DFT results

r2SCAN+rVV10 run on hydrogen-terminated silicon (111) with one hydrogen atom on each outermost silicon atom, N atom (in F2N; bonded to 2 F, and to Si of the surface) of reacted NF3 (split into F2N (on Si) and F (on Si)), coverage 0.87 per nm² (remark: other products may be lower) finished: bond length N-F = 1.42 Å, bond length N-Si (to the surface) = 1.86 Å, height above the adsorbate-free surface's top heavy atom = 1.8 Å